hydrogen at a Σ3 (112)[1-10] symmetrical tilt grain boundary in face-centered cubic iridium, interstitial site, solute coverage 2.76 atoms/nm² / r²SCAN / minimum H-Ir internuclear distance 1.76 Å / Bader charge of the H solute -0.09 e / normal expansion relative to the clean grain boundary 0.05 Å